Formula, Symmetry, System, Theory, Result
GeO₂SiSr₆, Pmma, -, DFT (PBE), cell parameter a 10.17 Å; b 7.165 Å; unit-cell edge length c 7.204 Å; calculated density 4.164 g cm⁻³; average distance from each atom to its closest neighbor 2.689 Å; shortest Ge–neighbor distance in the first coordination shell 3.165 Å
SrCaF4, R-3m, -1.5% biaxial strain in the (0001) plane, PET-OMAD-S (machine-learned potential), "strain energy 2.632 meV/atom; average in-plane normal stress (+ tensile, − compressive) -1.929 GPa"
HfO₈Zr₃, R3̄m, -, DFT (PBEsol), cell parameter a 3.577 Å; unit-cell edge length c 35.05 Å; calculated density 7.441 g cm⁻³; average distance from each atom to its closest neighbor 2.187 Å
SSe₃TaW, P3m1, "+1.5% biaxial strain in the (0001) plane, other dimensions held", PBE+D3(BJ), "mean density of states in a window of roughly ±0.2 eV centred on E_F 0.431 states/eV per atom; strain energy 6.099 meV/atom; average in-plane normal stress (+ tensile, − compressive) 3.345 GPa"